According to RPBE, Ni at the Σ9 (221)[1-10] symmetric tilt boundary in face-centred cubic Rh (areal solute density 1.15 atoms/nm²) (remark: the same calculation in r2SCAN missed its lab check) has a most negative segregation energy among the sites, from the most stable site in bulk Rh (negative = attractive) of -0.10 eV.